First-principles data

We ran r2SCAN-D4//ωB97X-D3(BJ) on the reaction TaCl4(NSi2H6)(g) + e⁻ → TaCl3(NSi2H6)(g) + Cl⁻(g) (remark: not checked against measurements) and found that its thermodynamic energy threshold E_thr at 0 K is 0.42 eV.

When the gas-phase dissociative electron attachment e⁻ + WOCl4(NCMe) → WCl4(NCMe) + O⁻ (NCMe: acetonitrile) is calculated with ωB97M-V//ωB97X-D3(BJ) (remark: not checked against measurements), the thermodynamic energy threshold E_thr at 0 K is 4.04 eV.

When the Bi(SiH3)⁻ + SiH3 channel of dissociative attachment to Bi(SiH3)2 in the gas phase is calculated with B2GP-PLYP-D3(BJ)//ωB97X-D3(BJ) (remark: not checked against measurements), the thermodynamic energy threshold E_thr at 0 K is 0.48 eV.

We ran r2SCAN-D4//ωB97X-D3(BJ) on the gas-phase dissociative electron attachment e⁻ + BCl(NMe2) → BCl⁻ + NMe2 (remark: not checked against measurements) and found that its thermodynamic energy threshold E_thr at 0 K is 3.66 eV.

When the gas-phase dissociative electron attachment e⁻ + SnH2Me2 → SnHMe2 + H⁻ is calculated with ωB97M-V//ωB97X-D3(BJ) (remark: not checked against measurements), the thermodynamic energy threshold E_thr at 0 K is 2.48 eV.

When electron-impact cracking of RuFCl3 gas to RuFCl2⁺ + Cl + 2e⁻ is calculated with PBE0-D3(BJ)//ωB97X-D3(BJ) (remark: not checked against measurements; a ground state's spin is unsure), the thermodynamic energy threshold E_thr at 0 K is 12.12 eV.

When the Mo(CO)2⁻ + CO channel of dissociative attachment to Mo(CO)3 in the gas phase is calculated with r2SCAN-D4//ωB97X-D3(BJ) (remark: not checked against measurements), the thermodynamic energy threshold E_thr at 0 K is 1.41 eV.

When electron-impact cracking of CF2ClCF2Cl gas to CF2ClCF2⁺ + Cl + 2e⁻ (parent molecule: 1,2-dichlorotetrafluoroethane) is calculated with PBE0-D3(BJ)//ωB97X-D3(BJ), the thermodynamic energy threshold E_thr at 0 K is 12.41 eV.

When the gas-phase dissociative electron attachment e⁻ + GaH(NMe2) → Ga(NMe2) + H⁻ is calculated with r2SCAN-D4//ωB97X-D3(BJ) (remark: not checked against measurements), the thermodynamic energy threshold E_thr at 0 K is 0.77 eV.

When the gas-phase ion-pair formation e⁻ + CH3CF2 → CF2⁻ + CH3⁺ + e⁻ (parent molecule: 1,1-difluoroethyl radical) is calculated with CCSD(T)//ωB97X-D3(BJ) (remark: not checked against measurements), the thermodynamic energy threshold E_thr at 0 K is 12.15 eV.

We ran B2GP-PLYP-D3(BJ)//ωB97X-D3(BJ) on the gas-phase ion-pair formation e⁻ + HfMeF2 → HfMeF⁺ + F⁻ + e⁻ (remark: not checked against measurements) and found that its thermodynamic energy threshold E_thr at 0 K is 10.37 eV.

When the gas-phase dissociative ionization e⁻ + n-C3F7OCH3 → C2F5 + CH3OCF2⁺ + 2 e⁻ (parent molecule: heptafluoropropyl methyl ether) is calculated with ωB97M-V//ωB97X-D3(BJ), the thermodynamic energy threshold E_thr at 0 K is 11.09 eV.

We ran r2SCAN-D4//ωB97X-D3(BJ) on the gas-phase dissociative ionization e⁻ + Ru(EtCp)Et → Ru(EtCp) + C2H5⁺ + 2 e⁻ (remark: not checked against measurements) and found that its thermodynamic energy threshold E_thr at 0 K is 11.40 eV.

We ran CCSD(T)//ωB97X-D3(BJ) on the reaction SiBr3(g) + e⁻ → SiBr2(g) + Br⁻(g) (remark: not checked against measurements) and found that its thermodynamic energy threshold E_thr at 0 K is -1.16 eV.

We ran B2GP-PLYP-D3(BJ)//ωB97X-D3(BJ) on the gas-phase ion-pair formation e⁻ + AlCl3(thf) → AlCl2(thf)⁺ + Cl⁻ + e⁻ (thf: tetrahydrofuran) (remark: not checked against measurements) and found that its thermodynamic energy threshold E_thr at 0 K is 7.41 eV.

We ran PBE0-D3(BJ)//ωB97X-D3(BJ) on CF3⁻ formation from BH2(CF3) by gas-phase DEA with loss of neutral BH2 (remark: not checked against measurements) and found that its thermodynamic energy threshold E_thr at 0 K is 2.73 eV.

We ran B2GP-PLYP-D3(BJ)//ωB97X-D3(BJ) on the gas-phase dissociative ionization e⁻ + SiH(OSiH3) → Si(OSiH3) + H⁺ + 2 e⁻ (remark: not checked against measurements) and found that its thermodynamic energy threshold E_thr at 0 K is 16.62 eV.

When the gas-phase ion-pair formation e⁻ + BMe(OtBu) → B(OtBu)⁺ (as loosely held pieces) + CH3⁻ + e⁻ is calculated with ωB97M-V//ωB97X-D3(BJ) (remark: not checked against measurements), the thermodynamic energy threshold E_thr at 0 K is 10.42 eV.

We ran CCSD(T)//ωB97X-D3(BJ) on the gas-phase dissociative electron attachment e⁻ + Te(OH)(OMe) → Te(OMe)⁻ + OH (remark: not checked against measurements) and found that its thermodynamic energy threshold E_thr at 0 K is 1.02 eV.

We ran PBE0-D3(BJ)//ωB97X-D3(BJ) on the ZnCl⁻ + NSi2H6 channel of dissociative attachment to ZnCl(NSi2H6) in the gas phase (remark: not checked against measurements) and found that its thermodynamic energy threshold E_thr at 0 K is 1.65 eV.

We ran B2GP-PLYP-D3(BJ)//ωB97X-D3(BJ) on the gas-phase dissociative electron attachment e⁻ + TaCl(OEt) → Ta(OEt) + Cl⁻ (remark: not checked against measurements; a ground state's spin is unsure; spin-contaminated) and found that its thermodynamic energy threshold E_thr at 0 K is 1.97 eV.

We ran PBE0-D3(BJ)//ωB97X-D3(BJ) on the process WF(g) + e⁻ → W⁺(g) + F(g) + 2e⁻ (remark: not checked against measurements; includes a large, rough spin-orbit shift) and found that its thermodynamic energy threshold E_thr at 0 K is 13.07 eV.

We ran ωB97M-V//ωB97X-D3(BJ) on the gas-phase dissociative ionization e⁻ + ClCO → CO⁺ + Cl + 2 e⁻ (remark: not checked against measurements) and found that its thermodynamic energy threshold E_thr at 0 K is 14.51 eV.

We ran B2GP-PLYP-D3(BJ)//ωB97X-D3(BJ) on the gas-phase dissociative electron attachment e⁻ + Ru(allyl)Br(CO)3 → Ru(allyl)(CO)3 + Br⁻ (remark: not checked against measurements) and found that its thermodynamic energy threshold E_thr at 0 K is -0.21 eV.

We ran r2SCAN-D4//ωB97X-D3(BJ) on the gas-phase DEA reaction NbFCl + e⁻ → NbF⁻ + Cl (remark: not checked against measurements; a ground state's spin is unsure) and found that its thermodynamic energy threshold E_thr at 0 K is 4.40 eV.

When the gas-phase ion-pair formation e⁻ + Sn(CH2Ph)Cl3 → SnCl3⁻ + CH2Ph⁺ + e⁻ is calculated with r2SCAN-D4//ωB97X-D3(BJ) (remark: not checked against measurements), the thermodynamic energy threshold E_thr at 0 K is 5.47 eV.

We ran CCSD(T)//ωB97X-D3(BJ) on the gas-phase ion-pair formation e⁻ + In(NH3) → In⁻ + NH3⁺ + e⁻ (remark: not checked against measurements; an atom's spin-orbit lowering may be too small) and found that its thermodynamic energy threshold E_thr at 0 K is 10.07 eV.

We ran r2SCAN-D4//ωB97X-D3(BJ) on the gas-phase dissociative ionization e⁻ + AlH(OEt) → Al(OEt)⁺ + H + 2 e⁻ (remark: not checked against measurements) and found that its thermodynamic energy threshold E_thr at 0 K is 10.06 eV.

We ran PBE0-D3(BJ)//ωB97X-D3(BJ) on Mo(PF3)⁻ formation from gaseous Mo(CO)(PF3) by electron-induced dipolar dissociation with loss of CO⁺ (remark: not checked against measurements; a ground state's spin is unsure) and found that its thermodynamic energy threshold E_thr at 0 K is 15.07 eV.

When the gas-phase dissociative electron attachment e⁻ + GeH(OMe) → Ge(OMe)⁻ + H is calculated with r2SCAN-D4//ωB97X-D3(BJ) (remark: not checked against measurements), the thermodynamic energy threshold E_thr at 0 K is 2.01 eV.

When the gas-phase dissociative ionization e⁻ + InMe(CF3) → InMe⁺ + CF3 + 2 e⁻ is calculated with B2GP-PLYP-D3(BJ)//ωB97X-D3(BJ) (remark: not checked against measurements), the thermodynamic energy threshold E_thr at 0 K is 8.42 eV.

We ran r2SCAN-D4//ωB97X-D3(BJ) on gas-phase formation of a rearranged NiPr2⁺ ion via e⁻ + SnH3(NiPr2) → SnH3 + NiPr2⁺ + 2e⁻ (remark: not checked against measurements) and found that its thermodynamic energy threshold E_thr at 0 K is 7.45 eV.